First-principles data

Formula & Symmetry & Theory & Result \\
\hline
Na2Al(CO3)(PO4) & P21/m, No. 11 & r²SCAN shifted to the HSE06 gap & n (E ∥ b, λ = 589 nm) 1.48; refractive index at 589 nm in a direction 15° from the a axis 1.54; refractive index n for 589 nm light polarised at 13° to the c axis 1.57 \\
CoPd2Te2 & Ibam, No. 72 & r2SCAN & N_3d(EF) of Co in states/(eV·Co atom) 0.70; N_4d(EF) of Pd in states/(eV·Pd atom) 0.24; N_5s(EF) of Te in states/(eV·Te atom) 0.033; N_5p(EF) of Te in states/(eV·Te atom) 0.29 \\
BaMg2Ga & Cmcm, No. 63 & r2SCAN & lightness (L*) 80; redness (a*) 0.00; color parameter b* -4; CIE 1976 a,b chroma 4 \\
C2H7MnO8P & P21/c, No. 14 & r²SCAN+U+rVV10 & bulk modulus B 43 GPa \\
TiMnPt2Ga2 & P-3m1, No. 164 & r2SCAN & average QTAIM charge of Ti 1.41 e; average QTAIM charge of Mn 0.74 e; average QTAIM charge of Pt -1.48 e; average QTAIM charge of Ga 0.41 e \\
SrPtZnGe2 & I-4m2, No. 119 & r2SCAN & DOS at the Fermi level 0.33 per eV per atom \\
Zn2NiMn3O8 & C2/m & r²SCAN+U & elastic tensor component C11 283 GPa; elastic tensor component C12 140 GPa; elastic tensor component C13 115 GPa; elastic tensor component C22 276 GPa; elastic tensor component C23 124 GPa; elastic tensor component C33 311 GPa \\
Ni8Al2Sb & C2/m, No. 12 & r2SCAN & average QTAIM charge of Ni -0.53 e; average QTAIM charge of Al 1.96 e; average QTAIM charge of Sb 0.29 e \\
Mg5Pt4Zn4 & I4/m, No. 87 & r2SCAN & DOS at the Fermi level 0.27 per eV per atom \\
Hf3Co2NiGa3 & P-62m, No. 189 & r2SCAN & Co quadrupolar coupling constant CQ (absolute value) 92.0 MHz; highest ν_NQR(Co) 19.7 MHz; principal EFG component Vzz at the Ni site 4.24 ×10²¹ V/m²; EFG asymmetry (Ni) 0.00; Ni quadrupolar coupling constant CQ (absolute value) 16.6 MHz; highest ν_NQR(Ni) 8.31 MHz \\
Tm6Zn23 & Fm-3m, No. 225 & r2SCAN & DOS at the Fermi level 0.29 per eV per atom \\
Cs2LiGdAt6 & Fm-3m, No. 225 & r²SCAN+rVV10 & average QTAIM charge of Cs 0.84 e; average QTAIM charge of Li 0.90 e; average QTAIM charge of Gd 1.78 e; average QTAIM charge of At -0.73 e \\
Ca2Pt6B & Fm-3m, No. 225 & r2SCAN & reflectivity for light of wavelength 450 nm 57 %; reflectivity for light of wavelength 550 nm 58 %; reflectivity for light of wavelength 633 nm 63 %; reflectivity for light of wavelength 650 nm 63 % \\
CsPm(SO4)2 & P-3 & r2SCAN & electron band mass 2.40 m_e \\
RbCu2I2Br & P21/m, No. 11 & r²SCAN+rVV10 & E_above_hull 24 meV/atom; atomisation energy per atom 3.01 eV per atom; mass density 4.93 g/cm3; ΔEf with SOC -0.756 eV per atom \\
PdCu7 & Fm-3m, No. 225 & r2SCAN & N_4d(EF) of Pd in states/(eV·Pd atom) 0.17; N_3d(EF) of Cu in states/(eV·Cu atom) 0.093 \\